Computed values

Within DFT-r2SCAN, LaGe (space group P21/c) (no spin) is found to have an E_f of -0.88 eV per atom.